Simulation summary

Q: What does PBEsol give for Ag$_2$HgGeS$_2$Te$_2$ (space group Aem2)?
A: The heat of formation is -0.1 eV/atom.

Q: What does r²SCAN give for TaFe$_2$P$_2$ (space group P$\bar{3}$m1)?
A: The heat of formation is -0.4 eV/atom.